DFT results

r2SCAN predicts that a neutral Zn vacancy (next to 1 Ti, 6 Zn and 7 Zr) in Zr5TiZn6 (Cmmm) (36-atom cell) (remark: doubtful: the result may have an error that comes from the set-up or the analysis) has an avg. 1NN radial relaxation around the defect (+ outward, − inward) of -0.040 angstrom.

PBEsol gives a (101)-oriented BaCaGa surface (P4/nmm, #129) (t_film = 12.9 Å) a mean nearest-neighbour (NN) spacing of 3.177 angstrom, an extent of the slab's atomic coordinates along the surface normal of 11.40 angstrom and a closest atom–atom distance of 3.005 angstrom.